First-principles data

[DFT-LDA] PtO [Fm-3m] (remark: doubtful: it includes the strain energy of another functional's geometry): relative energy vs. the P42/m polymorph = 791.1 meV/atom